Computed values

formula & symmetry & case & method & result \\
\hline
Mg4ZnAl3Cr4S16 (001) & P2/m & - & r²SCAN & surface energy γ 0.6 J m⁻² \\
La10Sn3Bi3 & P-62m & - & r2SCAN+rVV10 & V/N 34 Å3/atom \\
Zr15GeO32 & P1 & - & r²SCAN & rigidity modulus 86 GPa; Young's modulus 227 GPa \\
Tl2ZrTe3 (001) & P21/m & - & r²SCAN & ionization energy 4.0 eV \\
Na23Ba6Ag & Fm-3m & - & r²SCAN & ρ_calc 1.88 g/cm3; E_hull (compound itself excluded from the hull) -7 meV/atom; E_coh per atom 1.36 eV/atom; D(EF) 0.52 per eV per atom \\
Zn2SiS4 & I-42m & - & r2SCAN+rVV10 & rigidity modulus 29 GPa; Young's modulus 74 GPa \\
Cd3BeSe4 & I-42m & - & HSE06 & formation energy from the elements -0.8 eV/atom \\
KLaTe4 & P4/nbm & - & r²SCAN & V/N 37 Å3/atom \\
Cu7Be & Fm-3m & - & r²SCAN & bulk elastic modulus 162 GPa \\
Sr15MnGe16O48 & Cm & - & r²SCAN & formation energy from the elements -2.4 eV/atom \\
LaNi2Cu2Al (010) & Cmmm & ISPIN = 1 & r²SCAN & surface energy γ 1.6 J m⁻² \\
strontium tetraborate & Pmn21 & - & a calculation of effective masses (r2SCAN on HSE06's structure, without spin-orbit coupling) & splitting between the spin-up and spin-down conduction band minima 0.00 eV; vertical energy gap from the conduction band edge to the next band up 0.44 eV; minimum splitting between the top two valence bands near the VBM 0.00 eV; minimum eigenvalue of the hole effective-mass tensor 2.51 m0; hole effective mass in the heaviest direction 11.61 m0; energy separation between the VBM and the opposite-spin valence band edge 0.00 eV \\